Simulation summary

At the RPBE//r2SCAN+rVV10 level, the etch step (*N)2(*NH)SiH + HF(g) + H2O(g) → (*N)2SiHF···*NH2 + H2O(g) (HF adding across the Si-N back bond (to *NH), with H2O as the proton's relay) on β-Si3N4(0001) with 6.0 NH2 and 6.0 NH per nm² (1.50 nm² cell) (remark: r2SCAN+rVV10 missed its lab check on barriers) shows an E_a (from the adsorbed state) of 1.22 eV and an overall E_a (max. rise from any state to a later one, incl. desorption) of 1.22 eV. At the r2SCAN+rVV10 level, the band of the antisymmetric Hf-O stretch of O bonded to three Hf (mixed with the Hf-O stretch of O bonded to two Hf; the 3rd highest in wavenumber of 3 such; one mode per cell) at the reacting site after the step O-H* + (O)2HfCl2* → (O)3HfCl* + HCl (earlier: HfCl4 binds at O-H and loses Cl as HCl, then the grafted group loses Cl as HCl to another O-H; one surface proton had also moved) on hydroxylated (001) surface of monoclinic HfO2 with 7.6 bridging OH groups per nm² (cell area 1.1 nm²) (remark: such values missed their lab check in r2SCAN+rVV10; the product may have lower forms) shows an ω_harm of 636 cm-1 and a harmonic frequency of the deuterated isotopologue (D replacing H) of 638 cm-1. At the ωB97X-D3(BJ) level, gaseous TiBr2Cl2 shows a dipole moment μ of 0.20 D. At the rev-vdW-DF2 level, the reaction H2O2* → 2 OH* on Ir(111) precovered with 2.5 Me-amd per nm² (1.61 nm² cell, Me-amd: N,N'-dimethylacetamidinate) (remark: this method missed its lab check on clean surfaces' barriers) shows an activation energy (E_a) relative to the adsorbed reactant state of 0.14 eV and a reverse barrier referenced to the products adsorbed separately of 2.37 eV. According to rev-vdW-DF2, the conversion of surface-bound N2O to surface-bound NO and one N adatom on Rh(111) with acac preadsorbed at an areal density of 1.9 nm⁻² (1.57 nm² cell, acac: acetylacetonate) (remark: not checked against measurements) has an energy change of the surface reaction, each species adsorbed on its own of -1.95 eV. At the r2SCAN+rVV10 level, a vacuum-separated ZrO2 (001) slab containing 6 cation layers and constructed from the monoclinic structure (space group P21/c) (unpassivated slab, 2×1 in-plane supercell, 1 Ce in place of Zr per 54 Å², dopants in the outermost cation plane) (remark: not checked against measurements) shows an ECN_av(Ce) of 4.6, an average Ce bond length of 2.183 Å, an average Bader charge of Ce of 2.36 e and a mean bond-vector change far from the dopant atoms of 0.01 Å. According to RPBE on rescaled r2SCAN geometries, HfSi2 (hafnium disilicide) in Cmcm, #63 (remark: not checked against measurements) has a bulk ballistic conductance per unit area along [001] at 300 K of 0.429 ×10¹⁵ S/m². According to RPBE on r2SCAN+rVV10 geometries, a short-circuited Mo(110)/Hf0.5Zr0.5O2(001)/Mo(110) capacitor with a polar Pca2_1 film (abrupt-interface single-domain slab with 8 cation planes, ordered cation arrangement, film lattice imposed in plane on bcc Mo, zero of polarization at cubic fluorite, 1/2 O inserted at the top interface per topmost cation, P toward the bottom electrode) (remark: not checked against measurements) has an internal electric field along the film normal (positive along the polarization) of 0.8 MV/cm. According to BEEF-vdW on rescaled rev-vdW-DF2 geometries, substitutional Zn on the Si site 2.8 Å below the Si/Ti-terminated C54-TiSi2(131) surface (crystal axes a, b, c in order of increasing length) (remark: the same calculation in rev-vdW-DF2 missed its lab check on pure metals) has a substitution energy E_sub (Zn on the Si site, elemental solid reference states) of 1.12 eV and a segregation energy relative to the equivalent site 4.6 Å below the surface (negative if this site is favored) of -0.02 eV. According to PBEsol on r2SCAN geometries, Pd migration by the vacancy mechanism in ZrC in Fm-3m (on Zr's site, paired with a vacancy of Zr, rich limits set by the pure elements or spontaneous vacancies, ignoring other compounds) (remark: the same calculation in r2SCAN missed its lab check; a lower path may be missing; diffusion in real samples may be far faster) has a Zr-rich activation energy for diffusion via equilibrium vacancies of 9.30 eV and a C-rich activation energy for diffusion via equilibrium vacancies of 8.33 eV. At the HSE06-D3(BJ)//r2SCAN+rVV10 level, the reaction Hf(C2H5)2* + F* + Zn(C2H5)2(g) → Hf(C2H5)3* + ZnF(C2H5)(g) at a top Hf atom (originally bonded to 6 F; already out on the surface, 6.3 Å from its lattice site) on fluorinated m-HfO2(-111) with 18.3 F/nm² (rebuilt surface geometry, in-plane cell area 1.31 nm²) (remark: not checked against measurements; the surface has many rebuilt forms, and lower ones may exist; the surface is metastable, as it has a lower form) shows a ligand-uptake reaction energy of 1.25 eV. According to DFT (r2SCAN), cleavage on the (001) plane of Cu3Sn in Pmmn (D0a structure, axes b < c < a) (remark: this method missed its lab check; leaves out plastic flow and lattice trapping) has a mode I critical stress intensity factor from the Griffith criterion, minimized over crack-front directions of 0.439 MPa m^0.5 and a Griffith K_Ic for the toughest crack-front direction of 0.471 MPa m^0.5. According to HSE06 ΔSCF on r2SCAN geometries, a hydrogen–sulfur defect pair (H_i–S_As) in CuAu-I ordered InGaAs2 in P-4m2, #115 (In and Ga in alternate (001) planes (the real alloy is mostly random), charge 0, atom: As with 2 Ga at 2.45 to 2.46 Å and 2 In at 2.61 to 2.64 Å, 3.0 Å from the defect) (remark: such values missed their lab check; one k-point can split like atoms by about 0.3 eV) has a ΔE_B(As 3d) relative to the perfect crystal of -0.14 eV. According to HSE06 + transition-state theory with a kT/h prefactor, an O vacancy near the interface of HfO2/SiO2 on Si(001) (model 2) (0.5 Å into the amorphous SiO2 from interface 1, the upper (001) face of Si against SiO2, total charge 0, reaction: Si-Si + H2O → Si-OH + H-Si) (remark: one path at one site in one model; the bonds that change differ from those named; not checked against measurements) has a common logarithm of the forward rate coefficient in s⁻¹, with zero-point correction, at 125 °C of -17.6, a common logarithm of the forward rate coefficient in s⁻¹, with zero-point correction, at 400 °C of -4.9, a log10 of the reverse-reaction rate per second with zero-point vibrational energy correction, 125 °C of -16.4 and a log10 of the reverse-reaction rate per second with zero-point vibrational energy correction, 400 °C of -4.2. At the harmonic transition-state theory on optB88-vdW//rev-vdW-DF2 level, the dissociation of Ru(cyclo[CH2CHCHCHCHCH])(CO)3* into Ru(CO)3* and cyclo[CH2CHCHCHCHCH]* on Al/Ru-terminated RuAl(110) (remark: the same calculation in rev-vdW-DF2 missed its lab check on barriers; an earlier saddle may be higher) shows a lg(k_rev/s⁻¹) at 300 °C, site-normalised, unit coverages of 7.4. According to r2SCAN on HSE06 geometries, a vacancy–hafnium defect pair (VAl–HfAl) in theta-alumina in C2/m, #12 (charge -1, spin 1/2, on the Al site with 4 O at a mean 1.77 Å and the Al site with 6 O at a mean 1.93 Å, about Cs symmetry, nucleus: Al with 6 O at 1.80 to 2.08 Å, part of the defect, 6.32 Å from the atom with the most spin) has an aluminum-27 nuclear quadrupole coupling eQV_zz/h of -10.6 MHz and a net spin within the atom's Voronoi cell of 0.000 electrons. According to detailed balance with unit sticking on optB88-vdW//rev-vdW-DF2, PtI2 adsorbed on Pt(111) (remark: the same calculation in rev-vdW-DF2 missed its lab check on binding energies) has a desorption rate constant at 200 °C, log10(k/s⁻¹) of -28.0, a desorption rate constant at 300 °C, log10(k/s⁻¹) of -20.1 and a desorption rate constant at 400 °C, log10(k/s⁻¹) of -14.6. At the optB86b-vdW on r2SCAN geometries level, vacancy-assisted lithium migration in Mo3Si (trimolybdenum silicide) in Pm-3n, #223 (substitutional on the Mo site, paired with V_Mo) (remark: not checked against measurements) shows a binding energy of the solute–vacancy pair (positive values mean binding) of 0.16 eV. At the RPBE//r2SCAN+rVV10 level, the etch step (*Si)2SnCl2 + Cl2(g) → (*Si)SnCl3 + *SiCl (Cl2 breaking the Sn-Si back bond; once the site has reacted with 1 Cl2; Sn in place of the reacting Si atom) on Si(100)-(2×1), with one Cl on each dimer atom (1.18 nm² cell) (remark: not checked against measurements; includes the strain of a crowded layer) shows a binding energy of the reactant to the surface (negative if bound) of 0.10 eV. At the RPBE at r2SCAN's lattice level, an oxygen–gallium defect pair (O_i–Ga_Si) in zincblende SiGe in F-43m, #216 (an ordered alloy, charge -1, Cs symmetry, local vibrational mode: the 2nd highest of 3) shows a harmonic frequency calculated in the 64-atom host supercell with one k-point of 484 cm-1. At the r2SCAN+rVV10 level, one In atom on free-standing pristine monolayer h-BN, at 2% biaxial tension (remark: this method missed its lab check) shows an E_b at the lowest-energy site, relative to the free atom (positive = bound) of 0.33 eV, a penetration transition-state energy vs. free atom of 8.42 eV, a most favorable site energy measured from bulk indium of 2.31 eV and an E_f of the penetration transition state (μ_In = bulk In) of 11.06 eV. At the HSE06 on r2SCAN geometries level, an O atom (bonded to 2 Ga and 1 Zn; 3.89 Å from the defect) at an O vacancy holding one H (charge +1; as H on metal; the missing O was bonded to 2 In, 1 Ga and 1 Zn; nearest metals Zn at 2.0 Å, In at 2.2 Å, In at 2.3 Å, Ga at 2.5 Å and In at 3.3 Å) in amorphous In-Ga-Zn oxide (In:Ga:Zn = 1:2:1) (remark: such values missed their lab check; a learned potential made the glass) shows a ¹⁷O quadrupolar coupling constant C_Q of 5.19 MHz. At the DFT (r2SCAN) level, niobium impurity at the (11-21)[1-100] symmetric tilt boundary in hexagonal close-packed ruthenium (solute swapped for a Ru atom 3.2 Å from the plane of the boundary, one per 0.84 nm² of boundary area) (remark: this method missed its lab check) shows a solute binding energy relative to a substitutional site in bulk Ru, negative if bound of -0.07 eV. According to DFT (r2SCAN), an O atom (bonded to 3 Ga; 3.84 Å from the defect) at an O vacancy holding one H (charge +1; as H on metal; the missing O was bonded to 1 In and 2 Ga; nearest metals Ga at 1.7 Å, In at 2.1 Å, Ga at 2.3 Å, Ga at 3.2 Å and Ga at 3.4 Å) in amorphous In-Ga oxide (In:Ga = 1:5) (remark: not checked against measurements; a learned potential made the glass; without the cell's charged background, about 0.2 eV higher per unit of positive charge; with the core hole its sign may differ) has an O 1s binding energy shift in the initial-state approximation, relative to the O mean in the pristine film of 1.03 eV and a change in the atom's initial-state O 1s binding energy on introducing the defect of 0.33 eV.